Computed values

formula & symmetry & theory & result \\
\hline
LiNiSb & F$\bar{4}$3m, no. 216 & r²SCAN+rVV10 & bulk elastic modulus 83 GPa \\
Co3NiCu8 & P3m1 & DFT (r2SCAN) & V/N 11.2 A^3/atom \\
Sr$_2$CaZnGaAsO$_4$ & P4/nmm, no. 129 & hybrid DFT (HSE06) & calculated E$_g$ 1.27 eV \\
SrBi$_2$Se$_4$ & R$\bar{3}$m, no. 166 & HSE06 with spin-orbit coupling & E$_g$,dir − E$_g$ (HSE06+SOC) 0.00 eV; HSE06 band gap reduction due to spin-orbit coupling 0.69 eV \\